DFT results

compound & method & remark & electronic dielectric constant εel & zero-frequency dielectric constant \\
\hline
amorphous HfAlOxNy (Hf:Al = 89:11, O:N = 93:7) & r2SCAN+rVV10 & a learned potential made the glass & 4.50 & 20.6 \\
amorphous Nb0.65La0.18Bi0.12Si0.05O2.175 & r2SCAN+rVV10 & a learned potential made the glass & 4.49 & 23.9 \\